Simulation summary

Task: estimate the RPBE ΔSCF on r2SCAN+rVV10 geometries result for a surface Co atom (bonded to 9 Co, and to 2 C and Ru of the adsorbate; level with the adsorbate-free surface's top heavy atom) beside the adsorbed product of the step Ru(dmbd)(CO)3 → Ru(dmbd)(CO)2* + CO* (dmbd = 2,3-dimethylbutadiene) on clean Co(0001) surface (surface coverage 1.19 nm⁻²) (remark: its lab check passed, but had no case like this; its calibration, in a metal, may not carry over; the product may have lower forms; about the mean of a spin-split line).
Answer: Co 2p3/2 core-level binding energy relative to E_F (calibrated against one experimental peak) 778.23 eV

Q: What does PBEsol ΔSCF on r2SCAN+rVV10 geometries give for a surface Co atom (bonded to 7 Si, and to Br of the adsorbate; 0.5 Å below the adsorbate-free surface's top heavy atom) beside reacted HBr (split into Br (on Co and Si) and H (on Co)) on bare CoSi2(111), ending in a Si-Co-Si trilayer (coverage 0.91 per nm²) (remark: its lab check passed, but had no case like this; its calibration, in a metal, may not carry over; other products may be lower)?
A: The Co 2p3/2 core-level binding energy relative to E_F (calibrated against one experimental peak) is 778.28 eV.